Calculated properties

Formula & Space group & Method & E_inv (r2SCAN, negative for inverted bands) [eV] \\
\hline
ThCuAsO & #129 & r²SCAN with spin-orbit coupling & -0.16 \\
LiScAu₂Sb₂ & #115 & r²SCAN with spin-orbit coupling & 0.36 \\
LiBiSe₂ & #141 & r²SCAN with spin-orbit coupling & 0.31 \\
TeI & R-3m & r²SCAN with spin-orbit coupling & -0.46 \\